formula & space group & case & theory & remark & work function [eV] & expt. \\
\hline
Ba$_2$SrZn & - & slab model of the (110) surface, about 8 Å thick, with La for the outermost Ba & optB88-vdW & - & 1.9 & - \\
orthorhombic AgF$_3$ & Pnma, #62 & (100)-oriented surface, 8.6 Å film & WC & doubtful & 8.5 & - \\
tetragonal NbWMo$_3$ & I4mm, #107 & (100)-oriented surface, 6.3 Å film & PBEsol & - & 4.1 & - \\
rhombohedral ScHfN$_2$ & R$\bar{3}$m, #166 & (11$\bar{2}$0)-oriented surface, 7.9 Å film & HSE06 & - & 2.5 & - \\
orthorhombic SrCaAuAl & Amm2, #38 & (010)-oriented surface, 8.7 Å film & WC & - & 2.9 & - \\
orthorhombic Ta$_3$Al & Cmcm, #63 & (010)-oriented surface, 4.7 Å film & r²SCAN & - & 4.5 & - \\
VMnAl2 & F-43m & (110) surface, 12.4 Å film & HLE16 & doubtful & 5.0 & - \\
cubic MnIr$_3$ & Pm$\bar{3}$m, #221 & (111)-oriented surface, 6.5 Å film & r²SCAN & - & 5.1 & - \\
orthorhombic ordered Hf$_{0.5}$Ti$_{0.5}$Si$_2$ & Pmma, #51 & (110)-oriented surface, 7.6 Å film & N12 & - & 4.0 & - \\
tetragonal MoIr$_3$Al$_2$ & P4/mmm, #123 & (110)-oriented surface, 6.1 Å film & HSE06 & - & 4.8 & - \\
CoSe2 & - & (001) film, about 10 Å thick, with S for the outermost Se & MS-B86bl & - & 5.1 & - \\
trigonal TaNbCSe$_2$ & P3m1, #156 & two-dimensional (2D) nanosheet, 2 layers & r2SCAN+D3(BJ) & doubtful: the differences between the cells may be largely numerical noise or rounding & 5.1 & - \\
NbNi$_3$ & - & slab model of the (0001) surface, about 13 Å thick, with Ta for the outermost Nb & vdW-DF & - & 4.7 & - \\
Sr$_2$LaTe$_3$ & - & slab model of the (11$\bar{2}$0) surface, about 9 Å thick ({110} on the underlying cubic axes), with Ca for the outermost Sr & vdW-DF-cx & - & 2.9 & - \\
LaIrIn4 & Pmma & (001) surface, 22.3 Å film & SOGGA & - & 3.3 & - \\
Ta5VMo4 & P4/mmm & (110) surface, 9.0 Å film & r²SCAN & - & 4.7 & - \\
hexagonal TiSe & P$\bar{6}$m2, #187 & (11$\bar{2}$0)-oriented surface, 10.1 Å film & r²SCAN & - & 3.8 & - \\
cubic MgNi$_2$Sb & Fm$\bar{3}$m, #225 & (110)-oriented surface, 8.6 Å film & HSE06 & doubtful & 4.1 & - \\
rhombohedral VW$_8$Mo$_4$ & R$\bar{3}$m, #166 & (10$\bar{1}$1)-oriented surface, 7.6 Å film & HSE06 & - & 4.2 & - \\
tetragonal TiTa$_2$ & I4/mmm, #139 & (110)-oriented surface, 11.6 Å film & r2SCAN+SOC & - & 4.7 & - \\
PtNi3 & I4/mmm & (100) surface, 3.6 Å film & r²SCAN & - & 5.2 & - \\
Cu3Ge & I4/mmm & (100) surface, 3.7 Å film & HSE06 & - & 4.3 & Cu3Ge (ε1 (orthorhombic), Pmmn): work function = 4.47 eV (film, epitaxial on c-plane sapphire, twinned, average over surface, KPFM) \\
tetragonal ZrAu$_2$ & I4/mmm, #139 & (110)-oriented surface, 5.0 Å film & LDA & doubtful & 4.4 & - \\
Rh2Pd3 & R-3m & (0001) surface, 11.1 Å film & r2SCAN+D3(BJ) & - & 5.3 & - \\